Simulation summary

crystal  case  functional  remark  initial-state In 1s core-level binding energy shift relative to the In average in the defect-free film [eV]  In 1s binding energy shift in the initial-state approximation, relative to the same atom without the defect [eV]
a-InGaZnO4 obtained at a quenching rate of 270 K ps⁻¹  In atom (bonded to 5 O; to 4 O without the defect; 2.67 Å from the defect) at interstitial H (charge +1; as a hydroxyl; nearest metals Zn at 2.6 Å, In at 2.6 Å, In at 2.7 Å, Ga at 3.4 Å and Ga at 3.4 Å)  r²SCAN  not checked against measurements; a learned potential made the glass; without the cell's charged background, about 0.2 eV higher per unit of positive charge; with the core hole its sign may differ  0.45  0.39